Computed values

At the HSEsol+SOC level, Hg₄AgAl₃ [P4/mmm] shows a DOS near EF (about ±0.2 eV) of 0.330 states/eV per atom.
At the optPBE-vdW level, KZnInCl₆ [P312] shows an atomic volume of 27.9 A^3/atom.